First-principles data

- Ba₂Bi₂O₅ (100)/HfS₂ (0001) stack: r2SCAN+rVV10 with HSE06 band edges Ev(film) - Ev(substrate) -0.683 eV, Ec(film) - Ec(substrate) 0.200 eV
- AlInN₂ (010) [wurtzite (10-10)]/Ta₃N₅ (110) stack: r2SCAN+rVV10 with HSE06 band edges Ev(film) - Ev(substrate) -0.789 eV, Ec(film) - Ec(substrate) -0.509 eV
- Bi₂Te₂S (0001)/InP (111)B stack: r2SCAN+rVV10 with HSE06 band edges Ev(film) - Ev(substrate) 0.673 eV, Ec(film) - Ec(substrate) -0.475 eV
- Bi₂Te₂S (0001)/HfS₂ (0001) stack: r2SCAN+rVV10 with HSE06 band edges Ev(film) - Ev(substrate) 1.38 eV, Ec(film) - Ec(substrate) -0.237 eV
- CdTe (110)/hexagonal BN (0001) stack: r2SCAN+rVV10 with HSE06 band edges Ev(film) - Ev(substrate) 1.34 eV, Ec(film) - Ec(substrate) -2.89 eV
- ferroelectric orthorhombic ZrO₂ (110)/BeSe (110) stack: r2SCAN+rVV10 with HSE06 band edges Ev(film) - Ev(substrate) -3.87 eV, Ec(film) - Ec(substrate) -1.71 eV
- rhombohedral BaTiO₃ (112̄0)/ZnGeAs₂ (110) stack: r2SCAN+rVV10 with HSE06 band edges Ev(film) - Ev(substrate) -3.70 eV, Ec(film) - Ec(substrate) -1.05 eV
- Si₂N₂O (110)/Bi₂Se₃ (0001) stack: r2SCAN+rVV10 with HSE06 band edges Ev(film) - Ev(substrate) -0.625 eV, Ec(film) - Ec(substrate) 5.80 eV
- TeO₂ (110)/SrMg₂As₂ (0001) stack: r2SCAN+rVV10 with HSE06 band edges Ev(film) - Ev(substrate) -2.05 eV, Ec(film) - Ec(substrate) 0.220 eV
- CeO₂ (110)/Sr₃V₂O₈ (011̄2) stack: r2SCAN+rVV10 with HSE06 band edges Ev(film) - Ev(substrate) 0.738 eV, Ec(film) - Ec(substrate) -1.02 eV
- R-3m RbErS2(10-14) on P3221 SiO2(10-10): r2SCAN+rVV10 with HSE06 band edges (remark: 4f levels left out) Ev(film) - Ev(substrate) 4.49 eV, Ec(film) - Ec(substrate) -0.211 eV
- CaTiO₃ (001)/BP (110) stack: r2SCAN+rVV10 with HSE06 band edges Ev(film) - Ev(substrate) -3.37 eV, Ec(film) - Ec(substrate) -1.39 eV
- I4/mmm Rb2HgO2(110) on Fm-3m CaF2(110): r2SCAN+rVV10 with HSE06 band edges Ev(film) - Ev(substrate) 3.39 eV, Ec(film) - Ec(substrate) -2.71 eV
- cubic C (110)/NbFeSb (110) stack: r2SCAN+rVV10 with HSE06 band edges Ev(film) - Ev(substrate) 0.453 eV, Ec(film) - Ec(substrate) 4.50 eV
- F-43m BeSe(110) on F-43m CdTe(110): r2SCAN+rVV10 with HSE06 band edges Ev(film) - Ev(substrate) -0.776 eV, Ec(film) - Ec(substrate) 1.27 eV
- CsAu (110)/Ge (100) stack, lattice match 4: r2SCAN+rVV10 with HSE06 band edges Ev(film) - Ev(substrate) -0.869 eV, Ec(film) - Ec(substrate) -0.470 eV
- Ag₂BaS₂ (101̄1)/Na₃P (0001) stack, lattice match 2: r2SCAN+rVV10 with HSE06 band edges Ev(film) - Ev(substrate) -0.779 eV, Ec(film) - Ec(substrate) 0.0503 eV
- LuTaO₄ (010)/Na₂O (111) stack: r2SCAN+rVV10 with HSE06 band edges Ev(film) - Ev(substrate) -4.28 eV, Ec(film) - Ec(substrate) -2.17 eV
- BiNbO₄ (100)/SrCaGe (101) stack: r2SCAN+rVV10 with HSE06 band edges Ev(film) - Ev(substrate) -3.00 eV, Ec(film) - Ec(substrate) 0.286 eV
- Cu₂ZnGeS₄ (001)/Ca₃Ti₂O₇ (110) stack, lattice match 2: r2SCAN+rVV10 with HSE06 band edges Ev(film) - Ev(substrate) 2.45 eV, Ec(film) - Ec(substrate) 0.0823 eV
- NdRhO₃ (001)/HgCdTe₂ (100) [zincblende (110)] stack: r2SCAN+rVV10 with HSE06 band edges (remark: 4f levels left out) Ev(film) - Ev(substrate) -0.604 eV, Ec(film) - Ec(substrate) 1.23 eV
- SiO₂ (101) [P4₁2₁2]/B (101̄1) stack, lattice match 3: r2SCAN+rVV10 with HSE06 band edges Ev(film) - Ev(substrate) -5.72 eV, Ec(film) - Ec(substrate) -0.222 eV
- C2/m MnPS3(001) on P63/mmc MoTe2(0001): r2SCAN+rVV10 with HSE06 band edges Ev(film) - Ev(substrate) -1.74 eV, Ec(film) - Ec(substrate) 0.0409 eV
- RbO (001)/TiO₂ (110) [P4₂/mnm] stack, lattice match 3: r2SCAN+rVV10 with HSE06 band edges Ev(film) - Ev(substrate) 2.02 eV, Ec(film) - Ec(substrate) 2.14 eV
- HfS₂ (0001)/tetragonal HfO₂ (101) stack: r2SCAN+rVV10 with HSE06 band edges Ev(film) - Ev(substrate) 0.834 eV, Ec(film) - Ec(substrate) -3.62 eV
- BaSe (100)/Ca₃PN (100) stack: r2SCAN+rVV10 with HSE06 band edges Ev(film) - Ev(substrate) -2.31 eV, Ec(film) - Ec(substrate) -1.26 eV
- Dy₂O₃ (110)/BP (110) stack: r2SCAN+rVV10 with HSE06 band edges (remark: 4f levels left out) Ev(film) - Ev(substrate) -2.47 eV, Ec(film) - Ec(substrate) 1.07 eV
- InP (110)/TiPtSn (110) stack: r2SCAN+rVV10 with HSE06 band edges Ev(film) - Ev(substrate) -1.11 eV, Ec(film) - Ec(substrate) -0.937 eV
- AcOCl (001)/InP (100) stack: r2SCAN+rVV10 with HSE06 band edges Ev(film) - Ev(substrate) -2.67 eV, Ec(film) - Ec(substrate) 1.64 eV
- Bi₂O₂Se (101)/Na₂PtO₂ (011) stack: r2SCAN+rVV10 with HSE06 band edges Ev(film) - Ev(substrate) -0.496 eV, Ec(film) - Ec(substrate) -2.74 eV
- ZrSiO₄ (110)/ZnSnF₆ (112̄0) stack: r2SCAN+rVV10 with HSE06 band edges Ev(film) - Ev(substrate) 1.57 eV, Ec(film) - Ec(substrate) 1.73 eV
- Si (110)/Tl₂PtCl₆ (110) stack, lattice match 2: r2SCAN+rVV10 with HSE06 band edges Ev(film) - Ev(substrate) 1.65 eV, Ec(film) - Ec(substrate) 0.206 eV